ZrCp(NMe2)3 adsorbed on bare monoclinic ZrO2(-111), coverage 0.75 per nm², intact by ωB97M-V//r2SCAN+rVV10 (remark: not checked against measurements) -> adsorption energy (negative if bound) -3.06 eV